Computed values

* Ba4TeI4 (space group C2/m): r²SCAN+rVV10 bare Drude plasma energy 2.41 eV, smallest principal value of unscreened ħω_p 1.56 eV, lowest-energy plasmon 1.67 eV, transparency window width above the plasmon energy 2.08 eV, absorptance averaged over the solar spectrum in the opaque limit 67 %, luminous transmittance T_lum for a 10 nm thin film 94 %